Task: estimate the r2SCAN with spin–orbit coupling result for negative charge carriers (e⁻) in C$_{6}$H$_{6}$AgClN$_{4}$O$_{4}$ (P$\bar{1}$, #2).
Answer: Seebeck coefficient at 900 K and a carrier concentration of 1e+18 cm⁻³ -760 μV/K, Seebeck coefficient at 900 K and a carrier concentration of 1e+19 cm⁻³ -562 μV/K, Seebeck coefficient at 900 K and a carrier concentration of 1e+20 cm⁻³ -363 μV/K and Seebeck coefficient at 900 K and a carrier concentration of 1e+21 cm⁻³ -160 μV/K